First-principles data

crystal  symmetry  system  theory  remark  result
the gas-phase ion-pair formation e⁻ + Re(O)H → ReO⁺ + H⁻ + e⁻  -  -  r²SCAN-D4//ωB97X-D3(BJ)  not checked against measurements; a ground state's spin is unsure  thermochemical threshold energy at 0 K 11.03 eV
gas-phase reaction InH3(PH3) → InH3 + PH3  -  -  a collision-limit estimate on CCSD(T)//PBE0-D3(BJ)  not checked against measurements  log10 of an upper bound on the high-pressure rate constant in s⁻¹ (200 °C) 11.6; log10 of an upper bound on the high-pressure rate constant in s⁻¹ (300 °C) 12.3; log10 of an upper bound on the high-pressure rate constant in s⁻¹ (400 °C) 12.7
OH-terminated amorphous Al2O3 (7.2 OH nm⁻²)  -  1,3-diisopropylimidazol-2-ylidene adsorbed, A = 2.22 nm² per cell  rev-vdW-DF2//r²SCAN+rVV10  not checked against measurements; one patch of a glass that a learned potential made; the slab has a lower form  molecular adsorption energy (negative if bound) -1.98 eV
bixbyite indium(III) oxide  Ia-3  S interstitial, at the energy minimum of the migration path  GGA-PBEsol  a rival form or path lies close; not checked against measurements  lowest principal value of the elastic dipole (positive if it expands the crystal) (charge +2, Fermi level at the valence band top) 13.4 eV; middle principal value of the elastic dipole (positive if it expands the crystal) (charge +2, Fermi level at the valence band top) 21.5 eV; highest principal value of the elastic dipole (positive if it expands the crystal) (charge +2, Fermi level at the valence band top) 26.4 eV
ordered Ga0.125Al0.875N  Cm  Fe on the Ga site, ordered phase of the alloy  r²SCAN  -  Bader charge of the Fe atom (defect charge +2) 1.57 e; Bader charge of the Fe atom (defect charge +1) 1.55 e; Bader charge of the Fe atom (defect charge 0) 1.52 e; Bader charge of the Fe atom (defect charge -1) 1.17 e
zinc-blende GaAs  F-43m  Rh on Ga's site  HSE06  -  zero phonon line (hole capture at charge -1) 0.85 eV
the reaction CH2C* → CHC* + H* on NiSi2(111)  -  -  non-spin-polarized r²SCAN+rVV10//rev-vdW-DF2  the same calculation in rev-vdW-DF2 missed its lab check; these minima needn't be the lowest  forward barrier from the local minimum just before the transition state 1.040 eV; reverse barrier from the local minimum just after the transition state 0.825 eV
gaseous Sn(NH2)  -  name: amidotin  PBE0-D3(BJ)//ωB97X-D3(BJ)  not checked against measurements  vertical ionization energy 6.66 eV; adiabatic ionization energy 6.63 eV; vertical electron affinity 0.44 eV; adiabatic electron affinity 0.62 eV; anion vertical detachment energy 0.81 eV
reaction Ru(acac)3* + O* → Ru(acac)2* + CH3C(O)2CHC(CH3)O* on Ru(0001) precovered with 5.0 O per nm²  -  1.59 nm² cell, acac: acetylacetonate  harmonic transition-state theory on RPBE//rev-vdW-DF2  the barrier may be far too high, as the path may not begin at the reactant's lowest pose; the barrier may be too low, as DFT didn't follow the whole path; DFT didn't follow the whole path; may be too fast, as any rise to the separated fragments isn't counted  log10 of the forward rate constant in s⁻¹ (200 °C, per site at unit coverages) -8.5; log10 of the forward rate constant in s⁻¹ (300 °C, per site at unit coverages) -4.8; log10 of the forward rate constant in s⁻¹ (400 °C, per site at unit coverages) -2.2
aqueous half-reaction [MnO4]⁻ + e⁻ ⇌ [MnO4]²⁻  -  -  PBE0-D3(BJ)/SMD//B3LYP-D4 with no outer waters and a literature proton hydration energy  the same calculation in ωB97M-V/SMD missed its lab check; the method's mean absolute error on like measurements is 0.38 V  standard reduction potential vs SHE 0.70 V
electron-impact dissociative attachment of ZrCl4(NH3) gas forming ZrCl3(NH3) and Cl⁻  -  -  B2GP-PLYP-D3(BJ)//ωB97X-D3(BJ)  not checked against measurements  thermochemical threshold energy at 0 K 1.33 eV
(0001)-oriented wurtzite AlN between shorted (111)-oriented palladium electrodes  -  monodomain ferroelectric 8 cation layers thick, fcc Pd constrained to its in-plane lattice, abrupt interfaces  LDA on r²SCAN+rVV10 geometries  the same calculation in r2SCAN+rVV10 missed its lab check; includes any change in the interface's bonding  change in the electron barrier on polarization switching (pointing away from the electrode minus toward it) 0.38 eV
alpha-quartz silica  -  C on the O site complexed with C on the Si site, charge +1, spin 1/2, about C1 symmetry, nucleus: O with 1 C at 1.28 Å and 1 Si at 1.70 Å, 2.31 Å from the atom with the most spin  HSE06  -  net p spin on the atom (in its PAW sphere) 0.040 electrons
Zn-doped monoclinic Hf0.5Zr0.5O2 (P21/c) with Zn on 3.12% of cation sites and charge-compensating vacancies on 1.56% of O sites  -  zero stress, one Zr16Hf15ZnO63 special quasirandom structure (SQS)  LDA  not checked against measurements  shortest edge of the pseudocubic cell 5.072 Å; middle edge of the pseudocubic cell 5.151 Å; longest edge of the pseudocubic cell 5.233 Å
wurtzite-type AlN with calcium substituted on 16.7% and zirconium on 16.7% of the cation sites  -  (0001) film, -3% epitaxial strain, one Al32Ca8Zr8N48 SQS supercell  GGA-PBEsol  not checked against measurements  longitudinal sound speed along c at open circuit 8.57 km/s
HfCl4 adsorbed on Si0.5Ge0.5(100)-(2×1), with one H on each dimer atom  -  coverage 0.82 per nm², intact  r²SCAN+rVV10  one random arrangement of the alloy  net Bader charge on the adsorbate -0.07 e; vacuum level shift on adsorption 0.41 eV